Calculated properties

## Zr2Sc3 in C2/c
r²SCAN results
ω_p: 2.16 eV
rms electron group velocity at E_F: 1.74 ×10⁵ m/s
bulk resistivity × electron mean free path: 20.6 ×10⁻¹⁶ Ω m²
plasma frequency along the direction where it is lowest: 2.00 eV
max. plasma freq.: 2.36 eV
resistivity scaling figure of merit ρλ for the best axis: 18.1 ×10⁻¹⁶ Ω m²

## TlMgY in P-62m
r²SCAN results
ω_p: 1.43 eV
rms electron group velocity at E_F: 4.58 ×10⁵ m/s
bulk resistivity × electron mean free path: 117 ×10⁻¹⁶ Ω m²
plasma frequency along the direction where it is lowest: 1.09 eV
max. plasma freq.: 1.93 eV
resistivity scaling figure of merit ρλ for the best axis: 66.4 ×10⁻¹⁶ Ω m²

## La4IrSe2S in P2/m
r2SCAN+rVV10 results
ω_p: 2.54 eV
rms electron group velocity at E_F: 3.36 ×10⁵ m/s
bulk resistivity × electron mean free path: 27.2 ×10⁻¹⁶ Ω m²
plasma frequency along the direction where it is lowest: 2.03 eV
max. plasma freq.: 3.14 eV
resistivity scaling figure of merit ρλ for the best axis: 18.4 ×10⁻¹⁶ Ω m²

## Sr2Ga in C2/m
r2SCAN+rVV10 results
ω_p: 1.48 eV
rms electron group velocity at E_F: 2.59 ×10⁵ m/s
bulk resistivity × electron mean free path: 62.8 ×10⁻¹⁶ Ω m²
plasma frequency along the direction where it is lowest: 1.26 eV
max. plasma freq.: 1.80 eV
resistivity scaling figure of merit ρλ for the best axis: 46.0 ×10⁻¹⁶ Ω m²

## Ir5CoFe2 in I4/mmm
r²SCAN results
ω_p: 4.06 eV
rms electron group velocity at E_F: 3.00 ×10⁵ m/s
bulk resistivity × electron mean free path: 10.1 ×10⁻¹⁶ Ω m²
plasma frequency along the direction where it is lowest: 3.44 eV
max. plasma freq.: 4.34 eV
resistivity scaling figure of merit ρλ for the best axis: 9.31 ×10⁻¹⁶ Ω m²

## Nb13Ti3 in Amm2
r²SCAN results
ω_p: 5.95 eV
rms electron group velocity at E_F: 4.06 ×10⁵ m/s
bulk resistivity × electron mean free path: 5.91 ×10⁻¹⁶ Ω m²
plasma frequency along the direction where it is lowest: 5.85 eV
max. plasma freq.: 6.15 eV
resistivity scaling figure of merit ρλ for the best axis: 5.59 ×10⁻¹⁶ Ω m²

## Fe5W in F-43m
r²SCAN results
ω_p: 3.36 eV
rms electron group velocity at E_F: 2.39 ×10⁵ m/s
bulk resistivity × electron mean free path: 11.8 ×10⁻¹⁶ Ω m²
transport spin polarization: 14 %

## Y3Ca2Se6 in C2/m
r2SCAN+rVV10 results
ω_p: 2.75 eV
rms electron group velocity at E_F: 5.64 ×10⁵ m/s
bulk resistivity × electron mean free path: 37.4 ×10⁻¹⁶ Ω m²
plasma frequency along the direction where it is lowest: 2.45 eV
max. plasma freq.: 2.92 eV
resistivity scaling figure of merit ρλ for the best axis: 33.3 ×10⁻¹⁶ Ω m²

## PtPd4W in P2/m
r²SCAN results
ω_p: 4.98 eV
rms electron group velocity at E_F: 4.43 ×10⁵ m/s
bulk resistivity × electron mean free path: 9.67 ×10⁻¹⁶ Ω m²
plasma frequency along the direction where it is lowest: 3.12 eV
max. plasma freq.: 6.29 eV
resistivity scaling figure of merit ρλ for the best axis: 6.25 ×10⁻¹⁶ Ω m²

## Sn4Au3CuSr2 in P-4m2
r²SCAN results
ω_p: 5.20 eV
rms electron group velocity at E_F: 8.43 ×10⁵ m/s
bulk resistivity × electron mean free path: 15.7 ×10⁻¹⁶ Ω m²
plasma frequency along the direction where it is lowest: 4.57 eV
max. plasma freq.: 5.49 eV
resistivity scaling figure of merit ρλ for the best axis: 13.8 ×10⁻¹⁶ Ω m²

## Zr2CrB6 in P6/mmm
r²SCAN results
ω_p: 3.19 eV
rms electron group velocity at E_F: 5.12 ×10⁵ m/s
bulk resistivity × electron mean free path: 26.5 ×10⁻¹⁶ Ω m²
plasma frequency along the direction where it is lowest: 3.16 eV
max. plasma freq.: 3.26 eV
resistivity scaling figure of merit ρλ for the best axis: 24.3 ×10⁻¹⁶ Ω m²

## Ir3Rh3Cr2 in Pm
r²SCAN results
ω_p: 4.31 eV
rms electron group velocity at E_F: 3.28 ×10⁵ m/s
bulk resistivity × electron mean free path: 9.28 ×10⁻¹⁶ Ω m²
plasma frequency along the direction where it is lowest: 3.26 eV
max. plasma freq.: 4.78 eV
resistivity scaling figure of merit ρλ for the best axis: 7.77 ×10⁻¹⁶ Ω m²

## GaPt4MgSc2 in R-3m
r²SCAN results
ω_p: 6.09 eV
rms electron group velocity at E_F: 7.42 ×10⁵ m/s
bulk resistivity × electron mean free path: 10.1 ×10⁻¹⁶ Ω m²

## Ni8YSi3 in C2/c
r²SCAN results
ω_p: 2.21 eV
rms electron group velocity at E_F: 1.80 ×10⁵ m/s
bulk resistivity × electron mean free path: 20.0 ×10⁻¹⁶ Ω m²
plasma frequency along the direction where it is lowest: 2.07 eV
max. plasma freq.: 2.36 eV
resistivity scaling figure of merit ρλ for the best axis: 17.6 ×10⁻¹⁶ Ω m²

## Mg2Ni2Sn in Immm
r²SCAN results
ω_p: 5.10 eV
rms electron group velocity at E_F: 6.26 ×10⁵ m/s
bulk resistivity × electron mean free path: 12.7 ×10⁻¹⁶ Ω m²
plasma frequency along the direction where it is lowest: 3.98 eV
max. plasma freq.: 6.62 eV
resistivity scaling figure of merit ρλ for the best axis: 7.99 ×10⁻¹⁶ Ω m²

## La3Rh3Bi4 in I-43d
r2SCAN+rVV10 results
ω_p: 0.90 eV
rms electron group velocity at E_F: 1.24 ×10⁵ m/s
bulk resistivity × electron mean free path: 81.6 ×10⁻¹⁶ Ω m²

## Mg2ScBa in P4/mmm
r²SCAN results
ω_p: 3.39 eV
rms electron group velocity at E_F: 4.04 ×10⁵ m/s
bulk resistivity × electron mean free path: 18.3 ×10⁻¹⁶ Ω m²
plasma frequency along the direction where it is lowest: 2.84 eV
max. plasma freq.: 3.64 eV
resistivity scaling figure of merit ρλ for the best axis: 16.4 ×10⁻¹⁶ Ω m²

## Zr5Ge2As2 in Cmce
r²SCAN results
ω_p: 2.06 eV
rms electron group velocity at E_F: 3.36 ×10⁵ m/s
bulk resistivity × electron mean free path: 41.5 ×10⁻¹⁶ Ω m²
plasma frequency along the direction where it is lowest: 1.78 eV
max. plasma freq.: 2.26 eV
resistivity scaling figure of merit ρλ for the best axis: 36.7 ×10⁻¹⁶ Ω m²

## ZnCo5Ti4 in P4/mmm
r²SCAN results
ω_p: 3.09 eV
rms electron group velocity at E_F: 3.09 ×10⁵ m/s
bulk resistivity × electron mean free path: 17.8 ×10⁻¹⁶ Ω m²
plasma frequency along the direction where it is lowest: 0.61 eV
max. plasma freq.: 3.76 eV
resistivity scaling figure of merit ρλ for the best axis: 12.1 ×10⁻¹⁶ Ω m²

## Ag4YCa3 in P4/mmm
r²SCAN results
ω_p: 5.39 eV
rms electron group velocity at E_F: 6.05 ×10⁵ m/s
bulk resistivity × electron mean free path: 11.3 ×10⁻¹⁶ Ω m²
plasma frequency along the direction where it is lowest: 5.19 eV
max. plasma freq.: 5.48 eV
resistivity scaling figure of merit ρλ for the best axis: 10.8 ×10⁻¹⁶ Ω m²

## Sc3Y5S8 in R-3m
r²SCAN results
ω_p: 5.94 eV
rms electron group velocity at E_F: 7.46 ×10⁵ m/s
bulk resistivity × electron mean free path: 10.9 ×10⁻¹⁶ Ω m²
plasma frequency along the direction where it is lowest: 5.93 eV
max. plasma freq.: 5.98 eV
resistivity scaling figure of merit ρλ for the best axis: 10.9 ×10⁻¹⁶ Ω m²

## Ni9HfSc2 in P6_3/mmc
r²SCAN results
ω_p: 2.93 eV
rms electron group velocity at E_F: 2.27 ×10⁵ m/s
bulk resistivity × electron mean free path: 14.2 ×10⁻¹⁶ Ω m²
transport spin polarization: -4 %

## TiVZn in P21/m
r²SCAN results
ω_p: 1.46 eV
rms electron group velocity at E_F: 1.71 ×10⁵ m/s
bulk resistivity × electron mean free path: 42.8 ×10⁻¹⁶ Ω m²
plasma frequency along the direction where it is lowest: 1.16 eV
max. plasma freq.: 1.77 eV
resistivity scaling figure of merit ρλ for the best axis: 32.5 ×10⁻¹⁶ Ω m²

## PdLaO3 in R-3c
r²SCAN results
ω_p: 3.51 eV
rms electron group velocity at E_F: 4.45 ×10⁵ m/s
bulk resistivity × electron mean free path: 19.0 ×10⁻¹⁶ Ω m²
plasma frequency along the direction where it is lowest: 3.37 eV
max. plasma freq.: 3.58 eV
resistivity scaling figure of merit ρλ for the best axis: 18.5 ×10⁻¹⁶ Ω m²